First-principles data

## ScCo2C (P6222)
DFT (r2SCAN) results
magnetic moment per atom: 0.09 μ_B/atom

## AgCuS6 (C2/m)
hybrid DFT (HSE06) results
theoretical band-gap energy: 0.00 eV

## C14H14CdN2O5 (P-1)
r2SCAN+rVV10 results
bulk modulus K: 19 GPa

## Rb2KMg2F7 (I4/mmm)
hybrid DFT (HSE06) results
theoretical Eg^dir: 9.02 eV
theoretical SOC-corrected band gap: 8.83 eV

## Ca2Sn (P63/mmc)
DFT (r2SCAN) results
E_form: -0.75 eV per atom

## cotunnite-type PbBr2 (Pnma)
r2SCAN+rVV10 results
pressure coefficient of the band gap dE_g/dP: 26.0 meV/GPa
theoretical ∂Eg/∂(ln V): -0.69 eV
theoretical slope of the minimum direct gap vs. ln(V/V0): -0.76 eV
bulk modulus: 26.5 GPa

## Y8MgNi2Al (Imm2)
DFT (r2SCAN) results
magnitude of the Al quadrupole coupling constant: 3.01 MHz
highest NQR transition frequency for Al: 0.904 MHz

## NbOBr2Cl (C2)
hybrid DFT (HSE06) results
theoretical Eg^dir: 3.11 eV
theoretical SOC-corrected band gap: 3.06 eV